Calculated properties

TiNiAl6 [C2] by HSE06 (remark: doubtful: it includes the strain energy of another functional's geometry) → relative energy vs. the C2/m ordering with 50% heteroatomic pairs -18.75 meV per atom